Computed values

Bi(AsF6)F2 (P2_1/m) / HSE06 / calculated bandgap energy: 6.15 eV
YScRhCu (F-43m) / r2SCAN / Cu 3d electron count per atom (filled states): 9.7 / occupied Cu 3d band centre relative to E_F: -3.30 eV
La3AgGa2 (P4/mmm) / r2SCAN / Ga 4s electron count per atom (filled states): 1.2 / occupied Ga 4s band centre relative to E_F: -5.81 eV / Ga 4p electron count per atom (filled states): 1.9 / occupied Ga 4p band centre relative to E_F: -1.33 eV
C12H18 (P-1) / r²SCAN+rVV10 / bandgap pressure coefficient α_P: -169 meV/GPa / calculated band gap volume deformation potential: 2.06 eV / calculated volume deformation potential of the minimum direct band gap: 0.98 eV / modulus of hydrostatic compression: 12.2 GPa
VCr3Ga2C2 (P3m1) / r2SCAN / DOS at E_F: 0.58 per eV per atom
MoPd2Pt3 (Cmmm) / r2SCAN / resistivity × MFP, worst axis: 16.2 ×10⁻¹⁶ Ω m²
Na2FeU2(C2O4)6·4H2O (P-1) / r²SCAN+U / μ_0M: 0.16 T
K2NiVSe4 (Fddd) / r²SCAN+rVV10 / abs(C_Q) for Ni: 50.3 MHz / highest nuclear quadrupole resonance frequency of nickel: 25.3 MHz / EFG tensor eigenvalue V_zz for V: -3.02 ×10²¹ V/m² / vanadium electric field gradient (EFG) asymmetry parameter: 0.21 / abs(C_Q) for V: 3.80 MHz / highest nuclear quadrupole resonance frequency of vanadium: 0.811 MHz